formula; space group; case; measured; functional; remark; result
LaAt3; -; I substituting for At (2-fold site) in a sheet, 1 in 24; -; DFT-r2SCAN; -; electron affinity χ 3.57 eV
Al5As3Sb2; Imm2; (010) surface, 10.4 Å film; -; SCAN; -; E_vac − E_VBM 5.29 eV
rhombohedral Ni₂CuAl; R3̄m, #166; -; -; DFT-r2SCAN; doubtful: the average over energy may be far from the value at the Fermi level itself, and can even change the other way; electron spin polarization in an energy window around EF -39.54 %
tetragonal Sr₃TiO₅; I4/mcm, #140; Ti-site Zr (ZrTi), 1/4 substitution; -; optB88-vdW; -; "theoretical largest energy gap near the Fermi level 3.060 eV; theoretical occupied-unoccupied gap 3.060 eV"
monoclinic BaTa₂O₆; C2/m, #12; Ta-site Mo (MoTa), 1/12 substitution; -; DFT-r2SCAN; -; net magnetic moment of the simulation cell (spin only) 1 μB
monoclinic Cs₂CeI₅Br; Cm, #8; -; -; MS2; doubtful: it includes the strain energy of another functional's geometry; enthalpy of formation -1.61 eV atom⁻¹
tetragonal MoIr(110) surface; P4/mmm, #123; thickness t = 9.7 Å; -; MACE-MPA-0 (machine-learned potential); -; surface energy 3.15 J/m²
RbSrSb; P4/nmm; (101) surface, 9.3 Å film; -; DFT (LDA); -; E_vac − E_VBM 3.02 eV
orthorhombic NaCNS; Pnma, #62; -; formation enthalpy = -171 kJ/mol; r²SCAN+D3(BJ); -; enthalpy of formation -0.51 eV atom⁻¹
tetragonal SrMoF₆; I4/m, #87; -; -; DFT-PBEsol; -; "length of lattice vector a 6.140 Å; lattice constant c 8.699 Å; mass density 3.013 g/cc; mean distance to the closest neighbouring atom 2.006 Å; shortest nearest-neighbor distance 1.950 Å"
Hg3ZnS2Se2; Cmm2; -; -; r²SCANh; -; "theoretical largest energy gap near the Fermi level 0.626 eV; theoretical occupied-unoccupied gap 0.626 eV"
orthorhombic TiMoCo₆; Pmm2, #25; neutral Co vacancy (VCo) (site 3 of 4), 32-atom simulation cell; -; DFT-PBEsol; -; "mean outward displacement of first-shell atoms from the defect site -0.024 Å; largest displacement of a host atom 0.127 Å"
tetragonal Y₅Ru₄Ga; P4/mmm, #123; neutral Y vacancy (VY) (13-fold site), 40-site supercell, all Δμ = 0 relative to the elemental phases; -; MACE-MPA-0 (machine-learned potential); -; formation enthalpy 2.96 eV
monoclinic Ti₂IrSi₂(010) surface; C2/m, #12; thickness t = 5.8 Å; -; DFT-r2SCAN; -; work function 4.50 eV
Y₈Ag₂Ga; -; (100)-oriented film, thickness ≈ 8 Å, indices referred to the ordered cell, Cd substituted for the outermost Ag; -; mBEEF; -; density of states N(E) averaged over approximately EF ± 0.2 eV 1.250 states/eV per atom
tetragonal Ti₂Ni₂Al; P4/mbm, #127; Ni-site Cu (CuNi), 1/12 substitution; -; PET-OMat-S (machine-learned potential); -; substitutional energy 0.66 eV
monoclinic Sr₄P₂ClBr; P2/m, #10; neutral P vacancy (VP) (site 2 of 2), 32-atom simulation cell; -; r²SCAN+D3(BJ); doubtful; "net magnetic moment of the simulation cell (spin only) 0.000 μB; largest atomic spin magnetic moment 0.000 μB"
SnGeTe2S2; C2; -; -; PET-MAD-S 1.6+D3(BJ) (machine-learned potential); -; enthalpy of formation -0.28 eV atom⁻¹
tetragonal Ir₂AuZn₃; P4/mmm, #123; Zn-site In (InZn) (next to 4 Au, 4 Ir and 6 Zn), 1/12 substitution; -; DFT-r2SCAN; -; "length of lattice vector a 3.114 Å; lattice constant c 8.953 Å; mean dopant-site bond length (CN = 14) 2.892 Å; volume change per atom 2.269 %"
orthorhombic Cu₂AsSe₂S(010) surface; Cmc2₁, #36; thickness t = 7.3 Å; -; DFT-r2SCAN; -; theoretical Eg 0.00 eV
trigonal ZrTiSe₃Te; P3m1, #156; neutral Te-on-Ti antisite (TeTi), 54-atom simulation cell; -; HSE06+D3(BJ); -; density of states N(E) averaged over approximately EF ± 0.4 eV 0.145 states/eV per atom
monoclinic Sr₄Pd₃AuZn₄; Pm, #6; -; -; PET-OMat-S (machine-learned potential); -; V/N 23.3 Å^3/atom
monoclinic Li₂ZnGeS₄; Pc, #7; Ge-site Bi (BiGe), 1/4 substitution; -; r²SCAN+D3(BJ)-ATM; -; substitutional energy 1.87 eV
hexagonal HfAuAl; P6̄m2, #187; neutral Au-on-Hf antisite (AuHf), 36-atom simulation cell; -; DFT-r2SCAN; -; "mean outward displacement of first-shell atoms from the defect site -0.022 Å; largest displacement of a host atom 0.226 Å"